spin-polarized r2SCAN+rVV10 on geometries relaxed without spin predicts that a shorted capacitor of polar (Pca21) Hf0.5Zr0.5O2 (001) between Ti-ended TiN(111) electrodes (8 cation planes thick, ordered alloy, rock-salt TiN strained to fit the film, abrupt single-domain model, polarization counted from cubic fluorite, with Pt in place of the metal of the electrode's first plane at its top interface, polarized toward the top interface) (remark: the same calculation in HSE06 missed its lab check; an electrode reconstructed) has an n-type SBH (polarization away from the interface) of 1.13 eV, an electron Schottky barrier height with polarization pointing toward the interface of 2.86 eV, a Φ_p (P pointing away from the interface) of 3.52 eV and a hole barrier Φ_h at the interface with positive bound polarization charge of 1.79 eV.